compound  case  functional  remark  result
amorphous Al2O3 with 7.2 OH/nm²  reaction [C3H7O]* + MoO2Cl2 → Cl* + [C3H7O]MoO2Cl at a full inhibitor layer of isopropanol (bound by iPrOH + OH* → C3H7O* + H2O; 3.6 per nm²), A = 1.11 nm², P = 10 Pa  transition-state theory on ωB97M-V//r2SCAN+rVV10  not checked against measurements; from a constrained structure, not a true saddle; one patch of a glass that a learned potential made; the constraint may raise the top; the slab has a lower form; the true top may be higher; with estimated vibrations  log10 of net reaction events per site per second at 250 °C, disregarding competing reactions 0.1; log10 of net reaction events per site per second at 400 °C, disregarding competing reactions -0.3; log10 of net reaction events per site per second at 550 °C, disregarding competing reactions -0.4
clean (110) surface of tungsten  reaction Mo(PhEt)2 → C16H19Mo* + H* (by C-H scission; Mo(PhEt)2 = bis(ethylbenzene)molybdenum) at a full inhibitor layer of pyridine (bound by pyridine → C5H4N* + ½ H2; 4.7 per nm²), A = 1.48 nm², P = 10 Pa  transition-state theory on rev-vdW-DF2//r2SCAN+rVV10  not checked against measurements; a structure isn't fully relaxed; assumes that the H is carried off; the inhibitors move aside, over an unknown barrier; with estimated vibrations  log10 of net reaction events per site per second at 150 °C, disregarding competing reactions -17.1; log10 of net reaction events per site per second at 250 °C, disregarding competing reactions -14.4; log10 of net reaction events per site per second at 350 °C, disregarding competing reactions -12.5
amorphous Si3N4 with 4.3 NH2 and 4.3 NH per nm²  reaction GeH4 → GeH3* + H* (with the H going to the surface's N, opening one of the surface's Si-N bonds), 1.16 nm² cell, gas at 10 Pa  transition-state theory on ωB97M-V//r2SCAN+rVV10  r2SCAN+rVV10 missed its lab check on sticking probabilities; its edge-sharing tetrahedra may be unusually reactive; one patch of a glass that a learned potential made; the product can fall back, so it assumes a further step that takes 1 s; the slab has a lower form  log10 of net reaction events per site per second at 150 °C, disregarding competing reactions -13.3; log10 of net reaction events per site per second at 250 °C, disregarding competing reactions -12.9; log10 of net reaction events per site per second at 350 °C, disregarding competing reactions -12.5; log10 of net reaction events per site per second at 450 °C, disregarding competing reactions -12.3
hydroxylated monoclinic HfO2(-111), with 2.3 terminal OH and 2.3 bridging OH per nm²  reaction OH* + aniline → NHPh* + H2O, 1.31 nm² cell, gas at 10 Pa  transition-state theory on HSE06-D3(BJ)//r2SCAN+rVV10  r2SCAN+rVV10 missed its lab check on sticking probabilities; a lower path may exist; an unconfirmed saddle; with estimated vibrations  log10 of net reaction events per site per second at 150 °C, disregarding competing reactions -3.2; log10 of net reaction events per site per second at 250 °C, disregarding competing reactions 0.6; log10 of net reaction events per site per second at 350 °C, disregarding competing reactions 2.5; log10 of net reaction events per site per second at 450 °C, disregarding competing reactions 2.5